Computed values

Calculations on CsSrBr3 (Pnma) (+3% biaxial strain in the (001) plane) with r²SCAN+D3(BJ) (remark: doubtful) yield a harmonic mean of the directional hole effective masses of 3.323 m_0.
With PBEsol+D3, we obtain for a two-dimensional crystal of PbHgSe2 a harmonic mean of the directional hole effective masses of 0.158 m_0.
With DFT-LDA, we obtain for ordered Ge0.25Si0.75O2 (C2) (+0.8% biaxial strain in the (001) plane) a harmonic mean of the directional hole effective masses of 2.354 m_0, a strain energy per atom of 0.155 meV/atom and a direction-averaged in-plane stress σ_ip (positive for tension) of 0.397 GPa.
With r2SCAN meta-GGA, we obtain for ordered Cd0.25Zn0.75Te (P3m1) a harmonic mean of the directional hole effective masses of 0.308 m_0.
With DFT (PBEsol), we obtain for ordered LaTa0.5Nb0.5O4 (P2) (-1% uniaxial strain along [001]) a harmonic mean of the directional hole effective masses of 1.820 m_0, a strain energy per atom of 0.833 meV/atom and a σ_uniaxial (tensile > 0) of -1.799 GPa.
Calculations on KLaHfTiO6 (F-43m) (at 9 GPa) with r²SCAN+rVV10 (remark: doubtful) yield a harmonic mean of the directional hole effective masses of 1.262 m_0.
With DFT (PBEsol), we obtain for ordered Ba0.5Sr0.5ZrO3 (Amm2) (-0.75% uniaxial strain along [010]) (remark: doubtful) a harmonic mean of the directional hole effective masses of 1.281 m_0.
With DFT (PBEsol), we obtain for ordered In0.5Al1.5O3 (R3) a harmonic mean of the directional hole effective masses of 2.116 m_0.
Calculations on MgSiO3 (R32) with DFT (PBEsol) yield a harmonic mean of the directional hole effective masses of 2.696 m_0, an isotropic shear modulus μ (Hill approximation) of 129.1 GPa, a Hill-averaged Young's modulus of 323.0 GPa, a single-crystal elastic constant C11 of 378.3 GPa and a single-crystal elastic constant C12 of 150.0 GPa. In experiments on MgSiO3 (bridgmanite (perovskite)), the shear modulus is 175 GPa (polycrystal, 298 K, Brillouin scattering). In experiments on MgSiO3 (phase not stated), the Young's modulus is 90 GPa (ceramic).
Calculations on spinel Y2CdS4 (Fd-3m) (at 1 GPa) with DFT-LDA yield a harmonic mean of the directional hole effective masses of 0.447 m_0.
Calculations on SnSi5C6 (C2) with DFT-LDA yield a harmonic mean of the directional hole effective masses of 0.536 m_0.
With DFT-LDA, we obtain for Zn3SeTe2 (P3m1) (+2% biaxial strain in the (0001) plane) a harmonic mean of the directional hole effective masses of 0.198 m_0.
Calculations on Cs2RbPb3I9 (P-3m1) with DFT (PBE) yield a harmonic mean of the directional hole effective masses of 0.155 m_0.
Calculations on MgSiAs2O8 (Amm2) (-1% uniaxial strain along [010]) with r2SCAN meta-GGA (remark: doubtful) yield a harmonic mean of the directional hole effective masses of 3.098 m_0.
With revTPSS, we obtain for Mg4Hg2SeSTe4 (C2) a harmonic mean of the directional hole effective masses of 0.325 m_0.
With DFT (PBE), we obtain for ordered PbS0.25Se0.25Te0.5 (C2/m) (remark: doubtful) a harmonic mean of the directional hole effective masses of 0.128 m_0.
Calculations on PbBi2TiO6 (R32) (at 6 GPa) with mBJ yield a harmonic mean of the directional hole effective masses of 0.732 m_0.
With DFT (PBEsol), we obtain for ZrSiC2 (R3m) a harmonic mean of the directional hole effective masses of 0.800 m_0.
With DFT (PBE), we obtain for ordered Mg0.25Cd0.25Zn0.5O (Pm) (remark: doubtful) a harmonic mean of the directional hole effective masses of 1.114 m_0.
With PW91, we obtain for ordered PbSn2S0.5Se2.5 (Cm) (remark: doubtful: the gap is so narrow that the bands may be inverted) a harmonic mean of the directional hole effective masses of 0.212 m_0.
Calculations on MgZnAl4O8 (F-43m) with DFT (PBEsol) (remark: doubtful) yield a harmonic mean of the directional hole effective masses of 1.081 m_0.
Calculations on cubic perovskite YAlO3 (Pm-3m) (at 5 GPa) with DFT (PBEsol) yield a harmonic mean of the directional hole effective masses of 0.726 m_0.
Calculations on Li2Be2GeS (P4mm) with DFT (PBE) yield a harmonic mean of the directional hole effective masses of 0.481 m_0.
Calculations on ordered Ge0.6Si0.4 (R3m) (-1.6% biaxial strain in the (0001) plane) with DFT-LDA yield a harmonic mean of the directional hole effective masses of 0.089 m_0.